Calculated properties

Formula; System; Method; Remark; Ga 2p core-level shift (CLS) from the mean Ga binding energy in the pristine film [eV]
amorphous InGaZnO4 (cooled at 270 K/ps); "Ga atom (with a share of the trapped electrons; neighbours O at 1.84, 1.97 and 1.98 Å; nearest metal In at 2.93 Å; 1.61 Å from the defect) at an O vacancy (charge 0; the missing O was bonded to 1 In, 1 Ga and 1 Zn; nearest metals Ga at 1.6 Å, In at 2.4 Å, Zn at 2.5 Å, Zn at 2.8 Å and In at 3.0 Å)"; r2SCAN ΔSCF; "not checked against measurements; a learned potential made the glass; it may ionize in a larger cell"; -0.88